r²SCAN run on Mg5IrAu (P4/mmm, No. 123) finished: ωp = 5.73 eV, Fermi velocity vF (rms) = 8.46 ×10⁵ m/s, product of resistivity and mean free path = 13.5 ×10⁻¹⁶ Ω m², lowest Drude plasma frequency = 5.25 eV, maximum Drude plasma frequency = 5.96 eV, resistivity × MFP along the best axis = 12.5 ×10⁻¹⁶ Ω m²
r²SCAN run on Fe2BeP (Fm-3m, No. 225) finished: ωp = 5.71 eV, Fermi velocity vF (rms) = 4.16 ×10⁵ m/s, product of resistivity and mean free path = 7.51 ×10⁻¹⁶ Ω m²
r²SCAN run on Zr6NiPb2 (P-62m, No. 189) finished: ωp = 3.51 eV, Fermi velocity vF (rms) = 3.50 ×10⁵ m/s, product of resistivity and mean free path = 14.3 ×10⁻¹⁶ Ω m², lowest Drude plasma frequency = 2.06 eV, maximum Drude plasma frequency = 5.34 eV, resistivity × MFP along the best axis = 6.32 ×10⁻¹⁶ Ω m²
r²SCAN run on BaCu6P4 (I4/mmm, No. 139) finished: ωp = 4.42 eV, Fermi velocity vF (rms) = 5.23 ×10⁵ m/s, product of resistivity and mean free path = 13.8 ×10⁻¹⁶ Ω m², lowest Drude plasma frequency = 2.37 eV, maximum Drude plasma frequency = 5.15 eV, resistivity × MFP along the best axis = 10.4 ×10⁻¹⁶ Ω m²
r²SCAN run on ZrPtGa2 (Cmcm) finished: ωp = 4.01 eV, Fermi velocity vF (rms) = 5.66 ×10⁵ m/s, product of resistivity and mean free path = 19.6 ×10⁻¹⁶ Ω m², lowest Drude plasma frequency = 3.49 eV, maximum Drude plasma frequency = 4.38 eV, resistivity × MFP along the best axis = 16.6 ×10⁻¹⁶ Ω m²
r²SCAN+U run on CoV2F9 (C2, No. 5) finished: ωp = 0.49 eV, Fermi velocity vF (rms) = 1.00 ×10⁵ m/s, product of resistivity and mean free path = 215 ×10⁻¹⁶ Ω m², lowest Drude plasma frequency = 0.00 eV, maximum Drude plasma frequency = 0.81 eV, resistivity × MFP along the best axis = 81.9 ×10⁻¹⁶ Ω m²
r²SCAN run on Ti2Ta2VB6 (Cmmm) finished: ωp = 3.45 eV, Fermi velocity vF (rms) = 4.83 ×10⁵ m/s, product of resistivity and mean free path = 21.2 ×10⁻¹⁶ Ω m², lowest Drude plasma frequency = 2.52 eV, maximum Drude plasma frequency = 4.11 eV, resistivity × MFP along the best axis = 15.7 ×10⁻¹⁶ Ω m²
r²SCAN run on Y4PtPS2 (P2/m, No. 10) finished: ωp = 2.67 eV, Fermi velocity vF (rms) = 3.40 ×10⁵ m/s, product of resistivity and mean free path = 24.7 ×10⁻¹⁶ Ω m², lowest Drude plasma frequency = 2.28 eV, maximum Drude plasma frequency = 2.93 eV, resistivity × MFP along the best axis = 21.3 ×10⁻¹⁶ Ω m²
r²SCAN run on Cu4SbP10 (R3m, No. 160) finished: ωp = 2.72 eV, Fermi velocity vF (rms) = 5.17 ×10⁵ m/s, product of resistivity and mean free path = 35.8 ×10⁻¹⁶ Ω m², lowest Drude plasma frequency = 2.04 eV, maximum Drude plasma frequency = 3.01 eV, resistivity × MFP along the best axis = 28.5 ×10⁻¹⁶ Ω m²
r²SCAN run on YZrSn (P4/nmm, No. 129) finished: ωp = 2.63 eV, Fermi velocity vF (rms) = 3.41 ×10⁵ m/s, product of resistivity and mean free path = 25.8 ×10⁻¹⁶ Ω m², lowest Drude plasma frequency = 1.42 eV, maximum Drude plasma frequency = 3.06 eV, resistivity × MFP along the best axis = 19.5 ×10⁻¹⁶ Ω m²
r²SCAN run on Ba2Pt5Ge4 (Cmce, No. 64) finished: ωp = 2.48 eV, Fermi velocity vF (rms) = 3.59 ×10⁵ m/s, product of resistivity and mean free path = 30.9 ×10⁻¹⁶ Ω m², lowest Drude plasma frequency = 2.18 eV, maximum Drude plasma frequency = 2.88 eV, resistivity × MFP along the best axis = 23.2 ×10⁻¹⁶ Ω m²
r²SCAN run on Sc8Mg (Fmmm, No. 69) finished: ωp = 1.69 eV, Fermi velocity vF (rms) = 1.96 ×10⁵ m/s, product of resistivity and mean free path = 35.8 ×10⁻¹⁶ Ω m², lowest Drude plasma frequency = 1.39 eV, maximum Drude plasma frequency = 1.99 eV, resistivity × MFP along the best axis = 26.8 ×10⁻¹⁶ Ω m²
r²SCAN+rVV10 run on EuBrCl2 (Pm) finished: ωp = 0.27 eV, Fermi velocity vF (rms) = 0.49 ×10⁵ m/s, product of resistivity and mean free path = 369 ×10⁻¹⁶ Ω m², lowest Drude plasma frequency = 0.17 eV, maximum Drude plasma frequency = 0.34 eV, resistivity × MFP along the best axis = 244 ×10⁻¹⁶ Ω m²
r²SCAN run on Hf2TaIr (P4/mmm) finished: ωp = 4.74 eV, Fermi velocity vF (rms) = 4.59 ×10⁵ m/s, product of resistivity and mean free path = 11.2 ×10⁻¹⁶ Ω m², lowest Drude plasma frequency = 2.99 eV, maximum Drude plasma frequency = 5.41 eV, resistivity × MFP along the best axis = 8.76 ×10⁻¹⁶ Ω m²
r²SCAN run on WPt5Zn4 (P4/mmm) finished: ωp = 5.66 eV, Fermi velocity vF (rms) = 8.12 ×10⁵ m/s, product of resistivity and mean free path = 13.2 ×10⁻¹⁶ Ω m², lowest Drude plasma frequency = 4.83 eV, maximum Drude plasma frequency = 6.03 eV, resistivity × MFP along the best axis = 11.7 ×10⁻¹⁶ Ω m²
r²SCAN run on Pd4PtAg (Fddd, No. 70) finished: ωp = 3.74 eV, Fermi velocity vF (rms) = 2.95 ×10⁵ m/s, product of resistivity and mean free path = 13.0 ×10⁻¹⁶ Ω m², lowest Drude plasma frequency = 3.35 eV, maximum Drude plasma frequency = 4.15 eV, resistivity × MFP along the best axis = 10.5 ×10⁻¹⁶ Ω m²
r²SCAN run on Ca2LaIrO6 (P21/c, No. 14) finished: ωp = 0.21 eV, Fermi velocity vF (rms) = 0.86 ×10⁵ m/s, lowest Drude plasma frequency = 0.14 eV, maximum Drude plasma frequency = 0.25 eV, resistivity × MFP along the best axis = 827 ×10⁻¹⁶ Ω m², transport spin polarization Pt = -100 %
r²SCAN+rVV10 run on K4PaPu3S8 (R-3m, No. 166) finished: ωp = 0.28 eV, Fermi velocity vF (rms) = 0.29 ×10⁵ m/s, product of resistivity and mean free path = 247 ×10⁻¹⁶ Ω m², lowest Drude plasma frequency = 0.25 eV, maximum Drude plasma frequency = 0.30 eV, resistivity × MFP along the best axis = 220 ×10⁻¹⁶ Ω m²
r²SCAN run on CaAg6Ga2 (P4/mmm, No. 123) finished: ωp = 5.93 eV, Fermi velocity vF (rms) = 8.80 ×10⁵ m/s, product of resistivity and mean free path = 12.7 ×10⁻¹⁶ Ω m², lowest Drude plasma frequency = 5.11 eV, maximum Drude plasma frequency = 6.30 eV, resistivity × MFP along the best axis = 11.2 ×10⁻¹⁶ Ω m²
r²SCAN run on HfZr2TiN (P4/mmm, No. 123) finished: ωp = 2.96 eV, Fermi velocity vF (rms) = 3.24 ×10⁵ m/s, product of resistivity and mean free path = 18.6 ×10⁻¹⁶ Ω m², lowest Drude plasma frequency = 2.87 eV, maximum Drude plasma frequency = 3.01 eV, resistivity × MFP along the best axis = 18.2 ×10⁻¹⁶ Ω m²
r²SCAN run on Ba4PdIn (C2/c, No. 15) finished: ωp = 1.44 eV, Fermi velocity vF (rms) = 2.36 ×10⁵ m/s, product of resistivity and mean free path = 61.6 ×10⁻¹⁶ Ω m², lowest Drude plasma frequency = 1.25 eV, maximum Drude plasma frequency = 1.69 eV, resistivity × MFP along the best axis = 44.9 ×10⁻¹⁶ Ω m²
r²SCAN run on Y12Ru6Bi (Im-3, No. 204) finished: ωp = 1.79 eV, Fermi velocity vF (rms) = 2.01 ×10⁵ m/s, product of resistivity and mean free path = 35.3 ×10⁻¹⁶ Ω m², transport spin polarization Pt = 39 %
r²SCAN run on Sr3ScTi2O9 (P-3m1, No. 164) finished: ωp = 1.69 eV, Fermi velocity vF (rms) = 2.26 ×10⁵ m/s, product of resistivity and mean free path = 41.7 ×10⁻¹⁶ Ω m², lowest Drude plasma frequency = 1.58 eV, maximum Drude plasma frequency = 1.73 eV, resistivity × MFP along the best axis = 39.8 ×10⁻¹⁶ Ω m²
r²SCAN run on Y8PdGa2 (C2/m) finished: ωp = 1.70 eV, Fermi velocity vF (rms) = 2.09 ×10⁵ m/s, product of resistivity and mean free path = 37.9 ×10⁻¹⁶ Ω m², lowest Drude plasma frequency = 1.60 eV, maximum Drude plasma frequency = 1.79 eV, resistivity × MFP along the best axis = 34.1 ×10⁻¹⁶ Ω m²